Calculated properties

Q: What does transition-state theory on r2SCAN+rVV10 (no better than guessing on published processes) give for the initial uptake of SnCl4 with no inhibitor on bare Si(100), with buckled dimers (p(2×2)) versus methylated amorphous SiO2 (a model of SiOCH), with 2.8 Si-CH3 and 1.4 OH per nm² (precursor at 10 Pa) (remark: this method missed its lab check on sticking probabilities; first steps on ideal surfaces, not a film's selectivity; one patch of a glass that a learned potential made; the slab may have a lower form; this approach missed its lab check on selectivity; uptake on bare Si may be too high)?
A: The log10 of the ratio of the uptake rate on bare Si to that on SiOCH at 250 °C is 6.1, the log10 of the ratio of the uptake rate on bare Si to that on SiOCH at 400 °C is 5.7 and the log10 of the ratio of the uptake rate on bare Si to that on SiOCH at 550 °C is 5.3.